Calculated properties

1. slab model of the antipolar orthorhombic Pbca Hf₀.₅Zr₀.₅O₂ (010) surface (free-standing, 6 cation layers), orientation given in the axes of a 10.0 × 5.2 × 5.1 Å cell, Hf planes alternating with Zr planes, both faces clean: r2SCAN on r2SCAN+rVV10 geometries (remark: not checked against measurements; it may have no barrier to the lower form; only metastable) surface energy (mean of both faces) 1.83 J/m2, energy relative to the bulk monoclinic (P21/c) phase 522.8 meV per cation, magnitude of the difference between its faces' vacuum levels 0.90 eV